{"formula": "HfZrO4", "sg": "No. 7", "case": "substitutional lanthanum on the zirconium site next to substitutional titanium on the hafnium site, polar orthorhombic phase, Hf and Zr in alternate (001) planes, charge -2, spin 1/2, about C1 symmetry, nucleus: Hf with 7 O at 2.05 to 2.27 Å, 3.56 Å from the atom with the most spin", "xc": "HSE", "remark": "hardly checked against measurements for such a metal; the isotropic part lacks core polarization", "principal component of A(¹⁷⁷Hf) with the smallest absolute value [MHz]": 5.13, "¹⁷⁷Hf HFC principal value Aii (second largest in magnitude) [MHz]": 5.28, "principal component of A(¹⁷⁷Hf) with the largest absolute value [MHz]": 6.26}